1. F-terminated amorphous SiO2 (4.1 F nm⁻²), bis(ethylbenzene)molybdenum adsorbed, 1.45 nm² periodic slab model: r2SCAN+rVV10 (remark: one patch of a glass that a learned potential made; the slab has a lower form) shortest distance from the molecule's H to the surface's F 2.52 Å, net Bader charge of the adsorbed molecule 0.05 e